Computed values

An O atom (bonded to 2 In and 1 Ga; 3.60 Å from the defect) at interstitial H (charge -1; as a hydroxyl; nearest metals Ga at 2.3 Å, Zn at 2.6 Å, Ga at 2.6 Å, In at 2.8 Å and In at 2.8 Å) in amorphous In-Ga-Zn oxide (In:Ga:Zn = 2:1:3) was studied in HSE06 on r2SCAN geometries (remark: such values missed their lab check; a learned potential made the glass; metals trap two of the electrons, and in HSE06 such forms are almost never as stable as charge +1; includes a lasting rearrangement of the glass), where its ¹⁷O NMR quadrupolar coupling parameter C_Q equals 4.48 MHz.

Within rev-vdW-DF2, a N(CH₃)₂ adlayer on Al-terminated D0₂₃ ZrAl₃(110) (1.47 nm² cell) is found to have a surface work function at 0.7 adsorbates/nm² of 3.85 eV, a mean net charge per adsorbate from Bader analysis, coverage 0.7 per nm² of -0.92 e, a surface work function at 1.4 adsorbates/nm² of 3.55 eV, a mean net charge per adsorbate from Bader analysis, coverage 1.4 per nm² of -0.93 e, a surface work function at 2.0 adsorbates/nm² of 3.30 eV and a mean net charge per adsorbate from Bader analysis, coverage 2.0 per nm² of -0.94 e.

Within PBEsol + harmonic transition-state theory on rescaled r2SCAN geometries and vibrations, Fᵢ diffusion in HfC (space group Fm-3m) (at rest F takes a site of C and pushes that atom out, under 1 bar each of HF and H2, as if the solution stayed dilute and no compound formed) (remark: not checked against measurements; reaching this path from the most stable site may cost more) is found to have a log10 permeability in atoms/(m·s) at 100 °C of -62.8, a log10 permeability in atoms/(m·s) at 400 °C of -26.9 and a log10 permeability in atoms/(m·s) at 800 °C of -10.1.

Within r2SCAN+rVV10, the reaction In-O + CH3OH → In-OCH3 + H-O of one molecule with one In-O bond in a-In₂O₃ (at one 2.16 Å bond picked as typical, with the attacked In bonded to 6 O, and the leaving O to 4 In at angles of 100°, 110° and 127° to the bond, in the product) (remark: a learned potential made the glass; other bonds change too; the molecule falls apart with no barrier) is found to have a net charge on the attacked In by Bader partitioning of 1.95 e, a Bader charge of the leaving oxygen of -1.32 e, a Bader charge q of the O from the incoming molecule of -1.22 e and an atoms-in-molecules (AIM) net charge of the transferred hydrogen of 0.63 e.

HF₂⁻-induced Ge–Ge cleavage of Ge(GeH₃)(OH)₂-GeH₃ in water (cluster model for Ge) (1 further explicit water, etchant at 1 mol/L, associative path) was studied in ωB97M-V/SMD//B3LYP-D4 (remark: this method missed its lab check; with so few waters the separated reactants lie too high, so the etchant seems too reactive), where its ΔE_elec of the product complex vs. separated reactants equals -66.8 kJ/mol.

A C-vacancy complex (C_Ge–V_Ge) in alpha-Ge (at the measured lattice, charge -2, spin 1, about Cs symmetry, nucleus: Ge with 4 Ge at 2.46 to 2.49 Å, 7.11 Å from the atom with the most spin, mean of 2 alike) was studied in HSE06 hybrid DFT (remark: the isotropic part lacks core polarization), where its germanium-73 hyperfine tensor eigenvalue closest to zero equals -3.90 MHz, its ⁷³Ge A-tensor principal component (second largest in magnitude) equals -4.05 MHz and its principal ⁷³Ge HFCC of greatest magnitude equals -7.32 MHz.

Within ωB97M-V/C-PCM//B3LYP-D4, the aqueous cleavage of the Sn-O bond of Sn(OH)3-OSn(OH)3 (a cluster model of SnO2) by HO2⁻ (keeping its O-O bond) (3 further explicit waters, etchant at 1 mol/L, a path on which the metal first binds the new group) (remark: this method missed its lab check; in ωB97M-V/SMD it lies below a neighboring minimum, so is no barrier from that side; includes the metal's uptake of water; the metal may hold too few waters; forms with a further bridge, which can be much lower, were left out) is found to have a Gibbs energy ΔG of transition state 2 (transfer of hydrogen) relative to the infinitely separated reactants at 25 °C of -170.6 kJ/mol.

Within collision-limit rate theory on r2SCAN-D4//ωB97X-D3(BJ), the gas-phase ligand exchange Hf(CH3O)2(CH3)2 + Al(CH3)3 → Hf(CH3O)(CH3)3 + Al(CH3O)(CH3)2 (remark: not checked against measurements; no saddle was found, and the real rate may be far lower; the pair may be trapped as a complex) is found to have an upper-bound log₁₀[k_∞(100 °C)/(cm³ molec⁻¹ s⁻¹)] of -15.8, an upper-bound log₁₀[k_∞(200 °C)/(cm³ molec⁻¹ s⁻¹)] of -14.4, an upper-bound log₁₀[k_∞(300 °C)/(cm³ molec⁻¹ s⁻¹)] of -13.4 and an upper-bound log₁₀[k_∞(400 °C)/(cm³ molec⁻¹ s⁻¹)] of -12.7.

Within HSE06 hybrid DFT, As on Si's site next to As on Si's site in diamond cubic Si (space group Fd-3m) (net spin 0 μB at charge +2 and 1 μB at charge +1) (remark: the pair isn't bound at some charges; from an extrapolated curve; such barriers missed their lab check, and real ones can be far lower) is found to have a classical barrier to electron trapping by the defect in charge state +2, from configuration-coordinate curves of 0.54 eV.

The band of the Si-O stretch of OH bonded to Hf and Si (one mode per cell) at the reacting site after the step O-H* + HfCl4 → O-HfCl3* + HCl on SiO₂(101) (α-cristobalite, 4.9 single silanols/nm²) (1.6 nm² cell) was studied in DFT (PBEsol) (remark: not checked against measurements; the product may have lower forms; less sure, as it couples to atoms that were held), where its integrated IR absorption intensity per cell, polarised along the surface normal equals 27 km/mol.

V_Ni migration in Ni₃Si (space group Pm-3m) (self-diffusion, rich limits set by the pure elements or spontaneous vacancies, ignoring other compounds) was studied in optB86b-vdW on r2SCAN geometries (remark: the same calculation in r2SCAN missed its lab check; an upper bound; diffusion in real samples may be far faster), where its Q with thermal equilibrium vacancies (Ni-rich limit) equals 2.58 eV and its Q with thermal equilibrium vacancies (Si-rich limit) equals 1.98 eV.

Within RPBE//r2SCAN+rVV10, the reaction O-H* + O-ZnCl* → (O)2Zn* + HCl (later ligand exchange; following O-H* + ZnCl2 → O-ZnCl* + HCl; the grafted Zn is bonded to one O and one OH of the surface) on hydroxylated wurtzite ZnO(0001) bearing 5.6 bridging OH groups per nm² (1.08 nm² cell) (remark: r2SCAN+rVV10 missed its lab check on barriers; the polar slab has an unscreened field; the saddle may be that of another motion) is found to have an energy barrier of 2.25 eV, a reverse barrier from the adsorbed products of 0.06 eV and an overall kinetic barrier (largest E_later − E_earlier over all pairs of states, counting desorption) of 2.25 eV.

C on Al's site next to Hf on Al's site in α-Al2O3 (space group R-3c) (charge +2, atom: C with 3 O at 1.30 Å, part of the defect) was studied in PBEsol ΔSCF on r2SCAN geometries (remark: such values missed their lab check; less sure, as charge may have moved towards the hole), where its C 1s XPS chemical shift vs. C on the Al site (q = +1) equals 0.32 eV.

the reaction Co(CO)3(NO)* → Co(CO)3* + NO* on Al/Co-terminated CoAl(110) precovered with 4.4 CH3 per nm² (0.91 nm² cell) was studied in harmonic transition-state theory on rev-vdW-DF2 (remark: this method missed its lab check on clean surfaces' barriers; the layer rearranges into a higher form than its reference, and a lower one may exist; the barrier may be too high, as the path starts above the reactants' lowest state; the saddle has no imaginary mode on a rigid slab; may be too fast, as any rise to the separated fragments isn't counted), where its log₁₀ of the forward rate constant k_f (s⁻¹) at 200 °C equals 5.9, its log₁₀ of the forward rate constant k_f (s⁻¹) at 300 °C equals 7.1 and its log₁₀ of the forward rate constant k_f (s⁻¹) at 400 °C equals 8.0.

Within ωB97M-V//r2SCAN+rVV10, the reaction N2H4(g) → NH2* + NH2* (dissociative adsorption; NH2 goes to the Al adatom and NH2 to the N rest atom) at an adatom and the nearest rest atom (bare Al and bare N) on clean Al-adatom AlN(000-1)-(2×2) surface (1.00 nm² cell) (remark: not checked against measurements) is found to have an E_ads before reaction (negative = bound) of -2.25 eV and an E(product) − E(separated reactants) of -3.35 eV.

A complex of La at the Zr position and Y at the Zr position (La_Zr–Y_Zr) in monoclinic ZrO₂ (space group P2₁/c) (charge -1, spin 1/2, about C1 symmetry) was studied in DD-PBE0 on HSE06 geometries (remark: this charge is never the stable one), where its spin population summed over all La atoms equals 0.03 electrons, its spin population summed over all O atoms equals 0.99 electrons, its spin population summed over all Y atoms equals -0.01 electrons and its spin population summed over all Zr atoms equals -0.02 electrons.